First-principles data

formula, symmetry, case, method, remark, result
tetragonal Fe4GaTi3, P4/mmm, +4.5% isotropic strain within the (001) plane, HSE, -, "near-Fermi-level density of states (DOS, window half-width ≈ 0.2 eV) 0.277 states/eV per atom"
TiRuAl5, P4/mmm, -, rMS-RPBEl, -, "near-Fermi-level density of states (DOS, window half-width ≈ 0.2 eV) 0.406 states/eV per atom"
PtPd8, I4/mmm, -, DFT-LDA, -, "near-Fermi-level density of states (DOS, window half-width ≈ 0.2 eV) 2.152 states/eV per atom"
rhombohedral titanium (Ti), R-3m, +1.6% uniaxial strain parallel to [1-100], TM, -, "near-Fermi-level density of states (DOS, window half-width ≈ 0.2 eV) 1.213 states/eV per atom; avg. Fermi velocity vF 2.761 10⁵ m/s"
tetragonal CuGe2RhSr, I-4m2, -, OFR2, -, "near-Fermi-level density of states (DOS, window half-width ≈ 0.2 eV) 0.577 states/eV per atom"
orthorhombic FeNi4Pt, Cmmm, "(100) plane strained biaxially by +4.5%, remaining dimensions unchanged", GGA-PBEsol, -, "near-Fermi-level density of states (DOS, window half-width ≈ 0.2 eV) 1.093 states/eV per atom; spin polarisation near the Fermi level -67.74 %; max. atomic spin moment ms 3.005 μB; elastic strain energy 61.75 meV/atom; direction-averaged in-plane stress σip (positive for tension) 17.35 GPa"
WB, I41/amd, on the lattice of MnB, r²SCAN+rVV10, -, "near-Fermi-level density of states (DOS, window half-width ≈ 0.2 eV) 0.216 states/eV per atom"
cubic FeMn, Pm-3m, -, r²SCAN+rVV10, -, "near-Fermi-level density of states (DOS, window half-width ≈ 0.2 eV) 0.991 states/eV per atom; avg. Fermi velocity vF 3.863 10⁵ m/s; spin polarisation near the Fermi level 40.97 %; max. atomic spin moment ms 2.180 μB"
Cd4SSe2Te, P4/mmm, -, r²SCAN, -, "near-Fermi-level density of states (DOS, window half-width ≈ 0.2 eV) 0.096 states/eV per atom; arithmetic mean of the Voigt and Reuss shear moduli 31.18 GPa; E_VRH 80.69 GPa; c11 105.3 GPa; c12 48.68 GPa; c13 42.73 GPa"
UHg2, P6/mmm, +1.2% biaxial strain in the (0001) plane, r²SCAN, -, "near-Fermi-level density of states (DOS, window half-width ≈ 0.2 eV) 0.637 states/eV per atom; avg. Fermi velocity vF 3.540 10⁵ m/s; spin polarisation near the Fermi level 43.60 %; max. atomic spin moment ms 3.098 μB; elastic strain energy 3.293 meV/atom; direction-averaged in-plane stress σip (positive for tension) 1.888 GPa"
tetragonal Cr2CuRh3, P4/mmm, -, GGA-PBEsol, -, "near-Fermi-level density of states (DOS, window half-width ≈ 0.2 eV) 0.998 states/eV per atom"
Li7Cu, Cmmm, +1.5% shear strain between [010] and [100], GGA-PBEsol, -, "near-Fermi-level density of states (DOS, window half-width ≈ 0.2 eV) 0.386 states/eV per atom; elastic strain energy 0.143 meV/atom; shear stress τ 0.193 GPa"
tetragonal In4O3, I4/mmm, -, WC, -, "near-Fermi-level density of states (DOS, window half-width ≈ 0.2 eV) 0.327 states/eV per atom"
monoclinic ordered Hf0.5Ti0.5Au, C2/m, -, GGA-PBEsol, doubtful: it relaxed to a cell whose proportions differ from the given one's by over 8%, "near-Fermi-level density of states (DOS, window half-width ≈ 0.2 eV) 0.800 states/eV per atom; spin polarisation near the Fermi level 16.45 %; max. atomic spin moment ms 0.767 μB"
tetragonal CuFePd6, P4/mmm, -, HSE, -, "near-Fermi-level density of states (DOS, window half-width ≈ 0.2 eV) 0.537 states/eV per atom; spin polarisation near the Fermi level -67.50 %; max. atomic spin moment ms 3.822 μB"
tetragonal Al3Cu2Ni2, I4mm, +1.2% isotropic strain within the (001) plane, r²SCAN, -, "near-Fermi-level density of states (DOS, window half-width ≈ 0.2 eV) 0.326 states/eV per atom; elastic strain energy 1.070 meV/atom; direction-averaged in-plane stress σip (positive for tension) 1.550 GPa"
orthorhombic NiRhV2, Cmcm, -, SCAN+rVV10, -, "near-Fermi-level density of states (DOS, window half-width ≈ 0.2 eV) 0.940 states/eV per atom"
tetragonal Ga2NbV2, P4/mbm, -0.8% uniaxial strain parallel to [110], v2-sregTM, -, "near-Fermi-level density of states (DOS, window half-width ≈ 0.2 eV) 0.500 states/eV per atom"
orthorhombic CdCu2O4Zn, Pmmm, -, LDA (VWN), -, "near-Fermi-level density of states (DOS, window half-width ≈ 0.2 eV) 0.382 states/eV per atom"
NiIr2Cu5, Pmmm, on the lattice of NiAg2Cu5, r²SCAN, -, "near-Fermi-level density of states (DOS, window half-width ≈ 0.2 eV) 1.006 states/eV per atom"
tetragonal Ni2PdPtW2, P4mm, -, WC, -, "near-Fermi-level density of states (DOS, window half-width ≈ 0.2 eV) 0.873 states/eV per atom"
tetragonal Nb3Ru5Ti2, P4/mmm, -, AM05, -, "near-Fermi-level density of states (DOS, window half-width ≈ 0.2 eV) 0.930 states/eV per atom"
monoclinic Al3Ru7, C2/m, fixed Ru7Ga3 cell, r²SCAN, -, "near-Fermi-level density of states (DOS, window half-width ≈ 0.2 eV) 0.721 states/eV per atom"
orthorhombic MgMn2SeTe2, Immm, -, GGA-PBEsol, not the ground state, "near-Fermi-level density of states (DOS, window half-width ≈ 0.2 eV) 0.433 states/eV per atom; spin polarisation near the Fermi level -8.32 %; max. atomic spin moment ms 4.222 μB"